Simulation summary

monoclinic (P21/c) ZrO2 with Ga on 6.25% of the cation sites and V on 6.25% of the cation sites, stress-free, one quasi-random Zr28Ga2V2O64 cell by r²SCAN+rVV10 -> mean Born effective charge of Ga 3.54 e, mean Born effective charge of Zr 5.34 e, mean Born effective charge of V 5.60 e, mean Born effective charge of O -2.62 e